First-principles data

Within harmonic transition-state theory on r²SCAN+rVV10//rev-vdW-DF2, the surface reaction NH3(ads) + Cl(ads) → NH2(ads) + HCl(ads) on Co/Si-terminated CoSi(100) (remark: the same calculation in rev-vdW-DF2 missed its lab check on barriers; the energy of spin polarization is rev-vdW-DF2's; the slab's lower magnetic state isn't used) is found to have a lg(k_rev/s⁻¹) at 300 °C, site-normalised, unit coverages of 11.2.

Within harmonic transition-state theory on r²SCAN+rVV10//rev-vdW-DF2, the NiSi2(111) surface reaction SiI3N(C(CH3)(NCH(CH3)2))(CH(CH3)2) → iPr-amd + SiI3 (Si termination, all species adsorbed) (iPr-amd: N,N'-diisopropylacetamidinate) (remark: the same calculation in rev-vdW-DF2 missed its lab check on barriers) is found to have a lg(k_rev/s⁻¹) at 300 °C, site-normalised, unit coverages of -19.4 and a log10 of the reactive sticking probability at 300 °C of -19.0.

Within harmonic transition-state theory on RPBE//rev-vdW-DF2, the reaction SiCl(CH3)2* → Si(CH3)2* + Cl* on Mo(110) (remark: no saddle was found on the path; a reactant or product has no intact minimum) is found to have a lg(k_rev/s⁻¹) at 300 °C, site-normalised, unit coverages of 6.7.

the reaction Ti(CH3)Cl3* + AlCl3* → Ti(CH3)Cl2* + AlCl4* on Al-terminated γ-TiAl(110) was studied in harmonic transition-state theory on RPBE//rev-vdW-DF2 (remark: may include the slab's own magnetism; further bonds break past the saddle), where its lg(k_rev/s⁻¹) at 300 °C, site-normalised, unit coverages equals 10.5.

Within harmonic transition-state theory on RPBE//rev-vdW-DF2, loss of one Cl atom from adsorbed SiBr3Cl to the surface, forming SiBr3* and Cl*, on Si-terminated MoSi2(112) in the tetragonal phase is found to have a lg(k_rev/s⁻¹) at 300 °C, site-normalised, unit coverages of -5.6 and a log10 of the reactive sticking probability at 300 °C of -12.2.

Within harmonic transition-state theory on RPBE//rev-vdW-DF2, the reaction Ru(dmbd)(CO)2* → Ru(CO)2* + dmbd* on Ru(10-15) (dmbd: 2,3-dimethylbutadiene) is found to have a lg(k_rev/s⁻¹) at 300 °C, site-normalised, unit coverages of 3.9.

the surface reaction Al(CH3)3(ads) + CuCl(ads) → Al(CH3)3Cl(ads) + Cu(ads) on Al-terminated θ-CuAl2(001) was studied in harmonic transition-state theory on RPBE//rev-vdW-DF2 (remark: the surface itself rearranges), where its lg(k_rev/s⁻¹) at 300 °C, site-normalised, unit coverages equals 9.6.

Within harmonic transition-state theory on RPBE//rev-vdW-DF2, the elementary step CH2CCH2* + * → CH2C* + CH2* on Cu(111) is found to have a lg(k_rev/s⁻¹) at 300 °C, site-normalised, unit coverages of 9.7 and a log10 of the reactive sticking probability at 300 °C of -18.1.

Within harmonic transition-state theory on optB88-vdW//rev-vdW-DF2, the reaction Al(CH3)2BrCl* + TiBr3* → Ti(CH3)Br3* + Al(CH3)BrCl* on Al-terminated Al3Ti(110) (remark: the same calculation in rev-vdW-DF2 missed its lab check on barriers; the saddle is only one stage's, and another may be higher; DFT didn't follow the whole path) is found to have a lg(k_rev/s⁻¹) at 300 °C, site-normalised, unit coverages of 1.2.

H transfer from adsorbed SiH2Br2 to the Si/Ti-terminated C54-TiSi2(131) surface (unit cell with a < b < c) to give SiHBr2* and H* was studied in harmonic transition-state theory on optB88-vdW//rev-vdW-DF2 (remark: the same calculation in rev-vdW-DF2 missed its lab check on barriers; the barrier may be too low, as DFT didn't follow the whole path; it probably has a faster way to split), where its lg(k_rev/s⁻¹) at 300 °C, site-normalised, unit coverages equals 5.9 and its log10 of the reactive sticking probability at 300 °C equals 0.0.

Within harmonic transition-state theory on optB88-vdW//rev-vdW-DF2, decomposition of adsorbed CH3C(N)NC to adsorbed CH3CN and adsorbed CN on Al/Co-terminated CoAl(110) (remark: the same calculation in rev-vdW-DF2 missed its lab check on barriers) is found to have a lg(k_rev/s⁻¹) at 300 °C, site-normalised, unit coverages of 2.2.

Within harmonic transition-state theory on RPBE//rev-vdW-DF2, the reaction AlI3* + NiCl2* → AlClI3* + NiCl* on Al/Ni-terminated NiAl(110) (remark: an adsorbate has partly split; close to its periodic image, so may depend on the cell's size; only an estimate, as no saddle converged; further bonds break past the saddle) is found to have a lg(k_rev/s⁻¹) at 300 °C, site-normalised, unit coverages of 4.2.

SiH2Cl(ads) → SiHCl(ads) + H(ads) on the W(110) surface was studied in harmonic transition-state theory on optB88-vdW//rev-vdW-DF2 (remark: the same calculation in rev-vdW-DF2 missed its lab check on barriers), where its lg(k_rev/s⁻¹) at 300 °C, site-normalised, unit coverages equals 9.2.

Within harmonic transition-state theory on rev-vdW-DF2, loss of one H atom from adsorbed CH2C to the surface, forming CHC* and H*, on Si-terminated WSi2(112) in the tetragonal phase (remark: this method missed its lab check on barriers) is found to have a lg(k_rev/s⁻¹) at 300 °C, site-normalised, unit coverages of 2.1.

the reaction H2O* + O* → 2 OH* on Co(0001) was studied in harmonic transition-state theory on RPBE//rev-vdW-DF2, where its lg(k_rev/s⁻¹) at 300 °C, site-normalised, unit coverages equals 9.0.

Within harmonic transition-state theory on r²SCAN+rVV10//rev-vdW-DF2, the reaction Ru(CH3C(O)CC(CH3)O)(acac)(CO)2* → Ru(acac)(CO)2* + CH3C(O)CC(CH3)O* on Al-terminated RuAl(100) (acac: acetylacetonate) (remark: the same calculation in rev-vdW-DF2 missed its lab check on barriers; the barrier may be too low, as DFT didn't follow the whole path) is found to have a lg(k_rev/s⁻¹) at 300 °C, site-normalised, unit coverages of -2.1.

Within harmonic transition-state theory on optB88-vdW//rev-vdW-DF2, the reaction Ni(PF3)3* → Ni(PF3)2* + PF3* on Ni-terminated δ-Ni2Si(100) (axes b < a < c) (remark: the same calculation in rev-vdW-DF2 missed its lab check on barriers; a reactant or product has no intact minimum) is found to have a lg(k_rev/s⁻¹) at 300 °C, site-normalised, unit coverages of 7.7.

SiH3OC(CH3)(CHC(CH3)(O))* → SiH2OC(CH3)(CHC(CH3)(O))* + H* on Ni(111) was studied in harmonic transition-state theory on RPBE//rev-vdW-DF2 (remark: it probably has a faster way to split; no saddle was found on the path; further bonds break past the saddle), where its lg(k_rev/s⁻¹) at 300 °C, site-normalised, unit coverages equals 6.9 and its log10 of the reactive sticking probability at 300 °C equals -5.6.

the reaction SiH2I2* → SiHI2* + H* on Ni/Si-terminated NiSi(010) (axes b < a < c) was studied in harmonic transition-state theory on r²SCAN+rVV10//rev-vdW-DF2 (remark: the same calculation in rev-vdW-DF2 missed its lab check on barriers; a bond is so stretched that an adsorbate may be little more than its pieces), where its lg(k_rev/s⁻¹) at 300 °C, site-normalised, unit coverages equals 6.0.

Within harmonic transition-state theory on rev-vdW-DF2, the reaction Si2H6* → SiH3SiH2* + H* on Rh(111) precovered with 4.0 Cl per nm² (1.01 nm² cell) (remark: this method missed its lab check on clean surfaces' barriers; a bond is so stretched that an adsorbate may be little more than its pieces; an adsorbed state may be short-lived; the saddle is mainly another motion than the bond's breaking) is found to have a lg(k_rev/s⁻¹) at 300 °C, site-normalised, unit coverages of -14.9.

Within harmonic transition-state theory on RPBE//rev-vdW-DF2, Cl atom transfer from adsorbed Nb(CH3)3Cl to the Si-terminated NbSi2(10-12) surface, leaving Nb(CH3)3* (remark: the surface itself rearranges; the barrier may be far too high, as the path may not begin at the reactant's lowest pose) is found to have a lg(k_rev/s⁻¹) at 300 °C, site-normalised, unit coverages of 2.0.

Within harmonic transition-state theory on optB88-vdW//rev-vdW-DF2, the splitting of Ta(C2H4)Cl4* into TaCl4* and C2H4* on the Al3Ta(110) surface with aluminum as the outermost layer (remark: the same calculation in rev-vdW-DF2 missed its lab check on barriers; the program warned about an electronic state) is found to have a lg(k_rev/s⁻¹) at 300 °C, site-normalised, unit coverages of 2.5.

the reaction Mo((CH3)3CNH)(NH2)* → Mo((CH3)3CNH)(NH)* + H* on Mo/N-terminated β-Mo2N(001) was studied in harmonic transition-state theory on rev-vdW-DF2 (remark: this method missed its lab check on barriers), where its lg(k_rev/s⁻¹) at 300 °C, site-normalised, unit coverages equals 1.7.

Within harmonic transition-state theory on rev-vdW-DF2, the reaction Ti(CH3CH(CH3)O)3N* → Ti(CH3CH(CH3)O)3* + N* on N/Ti-terminated TiN(100) (remark: this method missed its lab check on barriers; the saddle has no imaginary mode on a rigid slab; a lower minimum than the products' lies just after the saddle) is found to have a lg(k_rev/s⁻¹) at 300 °C, site-normalised, unit coverages of 11.8.

SiCl3OC(CH3)(CHC(CH3)(O))* → acac* + SiCl3* on the Si-terminated PtSi(011) surface (b < a < c) (acac: acetylacetonate) was studied in harmonic transition-state theory on RPBE//rev-vdW-DF2 (remark: only an estimate, as no saddle converged), where its lg(k_rev/s⁻¹) at 300 °C, site-normalised, unit coverages equals -3.7 and its log10 of the reactive sticking probability at 300 °C equals -9.3.

the decomposition of *SiClN(CH3)2 to *N(CH3)2 and *SiCl over ScSi(010) terminated by both Sc and Si (lattice constants c < a < b) was studied in harmonic transition-state theory on r²SCAN+rVV10//rev-vdW-DF2 (remark: the same calculation in rev-vdW-DF2 missed its lab check on barriers; a bond is so stretched that an adsorbate may be little more than its pieces; a reactant or product has no intact minimum; further bonds break past the saddle), where its lg(k_rev/s⁻¹) at 300 °C, site-normalised, unit coverages equals -0.7.

the reaction CH3Cl* → CH3* + Cl* on Ru/Si-terminated CsCl-type RuSi(110) was studied in harmonic transition-state theory on RPBE//rev-vdW-DF2, where its lg(k_rev/s⁻¹) at 300 °C, site-normalised, unit coverages equals -0.8 and its log10 of the reactive sticking probability at 300 °C equals -13.8.

Within harmonic transition-state theory on RPBE//rev-vdW-DF2, BHF2(ads) → BF2(ads) + H(ads) on the Ir(111) surface (remark: no saddle was found on the path; a reactant or product has no intact minimum) is found to have a lg(k_rev/s⁻¹) at 300 °C, site-normalised, unit coverages of 5.6.

the reaction SiCl3OC(CH3)(CHC(CH3)(O))* → SiCl2OC(CH3)(CHC(CH3)(O))* + Cl* on Si-terminated IrSi(011) (axes b < a < c) was studied in harmonic transition-state theory on optB88-vdW//rev-vdW-DF2 (remark: the same calculation in rev-vdW-DF2 missed its lab check on barriers), where its lg(k_rev/s⁻¹) at 300 °C, site-normalised, unit coverages equals -4.1 and its log10 of the reactive sticking probability at 300 °C equals 0.0.

Within harmonic transition-state theory on rev-vdW-DF2, the reaction CN* → C* + N* on Si/Ti-terminated Ti5Si3(0001) (remark: this method missed its lab check on barriers; the program warned about an electronic state; a lower minimum than the products' lies just after the saddle) is found to have a lg(k_rev/s⁻¹) at 300 °C, site-normalised, unit coverages of -12.4.